hcp ruthenium, at p = 5 GPa by AM05 -> electronic DOS in a window of about ±0.2 eV centered on the Fermi energy 0.772 states/eV per atom, mean magnitude of the group velocity on the Fermi surface 6.713 10⁵ m/s
rhombohedral TiIrSi₄ [R-3m, #166] by PBEsol -> electronic DOS in a window of about ±0.2 eV centered on the Fermi energy 0.372 states/eV per atom
tetragonal Sr₂NbTiO₆ [I4/m, #87] by r2SCAN -> electronic DOS in a window of about ±0.2 eV centered on the Fermi energy 0.219 states/eV per atom
tetragonal YRu₂Si₂ [I4/mmm, #139] by r2SCAN -> electronic DOS in a window of about ±0.2 eV centered on the Fermi energy 0.454 states/eV per atom
TiMoSe4 [P-6m2], +1.5% uniaxial strain along [0001], other dimensions held by optB86b-vdW -> electronic DOS in a window of about ±0.2 eV centered on the Fermi energy 0.223 states/eV per atom
TaNb3N4 [P-6m2] by PW91 -> electronic DOS in a window of about ±0.2 eV centered on the Fermi energy 0.092 states/eV per atom
orthorhombic Ta₃TiC₄ [Pmmm, #47], uniaxial strain ∥ [010]: +3% by LDA (remark: doubtful: the k-mesh, or the interpolation on it, may be too coarse) -> electronic DOS in a window of about ±0.2 eV centered on the Fermi energy 0.341 states/eV per atom
hexagonal BaAu₂ [P6/mmm, #191] by PBEsol -> electronic DOS in a window of about ±0.2 eV centered on the Fermi energy 0.313 states/eV per atom, mean magnitude of the group velocity on the Fermi surface 6.922 10⁵ m/s
InSbTe₃, nanosheet, in-plane strain: +1.5%, biaxial by PBE (remark: doubtful) -> electronic DOS in a window of about ±0.2 eV centered on the Fermi energy 0.082 states/eV per atom
monoclinic Ta₂NbSe₂Te₄ [Cm, #8], uniaxial strain ∥ [001]: +1.5% by PBE+D3(BJ) -> electronic DOS in a window of about ±0.2 eV centered on the Fermi energy 0.335 states/eV per atom, E_strained − E_unstrained 0.794 meV per atom, uniaxial stress (tension positive) 0.841 GPa
monoclinic Au₃CuSn₄ [P2/m, #10] by LDA -> electronic DOS in a window of about ±0.2 eV centered on the Fermi energy 0.323 states/eV per atom
tetragonal Fe₃Ni₂ [P4/mmm, #123], +2% equibiaxial strain in (001), other strain components zero by PBEsol -> electronic DOS in a window of about ±0.2 eV centered on the Fermi energy 0.696 states/eV per atom, degree of spin polarisation around E_F -33.10 %, maximum atom-resolved spin moment 2.597 μ_B, average in-plane stress (σ_xx + σ_yy)/2 (tensile > 0) 7.162 GPa; vs measured: unstrained Fe0.6Ni0.4 (alloy, Fm-3m): ordered moment 2.44 μB (polycrystal, for Fe, 298 K, disordered, neutron scattering)
L12 Pd₃Au [Pm-3m, #221], (110) plane strained biaxially by +2% by PBE -> electronic DOS in a window of about ±0.2 eV centered on the Fermi energy 1.337 states/eV per atom, E_strained − E_unstrained 9.277 meV per atom, average in-plane stress (σ_xx + σ_yy)/2 (tensile > 0) 4.586 GPa
orthorhombic Pd₅AuSn₂ [Amm2, #38], at p = 8 GPa by optB88-vdW -> electronic DOS in a window of about ±0.2 eV centered on the Fermi energy 0.389 states/eV per atom
CuZr [Pm-3m] by LAK -> electronic DOS in a window of about ±0.2 eV centered on the Fermi energy 1.503 states/eV per atom, mean magnitude of the group velocity on the Fermi surface 2.612 10⁵ m/s
orthorhombic SrZrAu₂Ga₂ [Imm2, #44], at p = 0.5 GPa by revTPSS -> electronic DOS in a window of about ±0.2 eV centered on the Fermi energy 0.605 states/eV per atom